First-principles data

With r²SCAN, we obtain for Sr substituting for Ce in cubic CeO<sub>2</sub> a d<sub>min</sub>(Sr–O), q = +2 of 2.41 Å, an off-center distance of the Sr dopant, charge state +2 of 0.01 Å, a d<sub>min</sub>(Sr–O), q = 0 of 2.44 Å and an off-center distance of the Sr dopant, charge state 0 of 0.07 Å.
Calculations on Sr substituting for Si in ZrSiO<sub>4</sub> in I4<sub>1</sub>/amd, #141 with r²SCAN (remark: this charge state isn't settled) yield a d<sub>min</sub>(Sr–O), q = +4 of 2.36 Å, an off-center distance of the Sr dopant, charge state +4 of 1.06 Å, a d<sub>min</sub>(Sr–O), q = +3 of 2.32 Å, an off-center distance of the Sr dopant, charge state +3 of 0.96 Å, a d<sub>min</sub>(Sr–O), q = +2 of 2.26 Å and an off-center distance of the Sr dopant, charge state +2 of 1.00 Å.